Computed values

With PBE+D3(BJ), we obtain for Nb substituting for Ta (NbTa) in TaWS₄ (#187) (1-in-4 replacement) a density of states within about 0.4 eV of the Fermi level of 0.336 states/eV per atom.

Calculations on the La₂O₂Se(112̄0) surface (#164) (8.1 Å thick layer) with HSE06@PBE yield an ionization potential of 4.71 eV.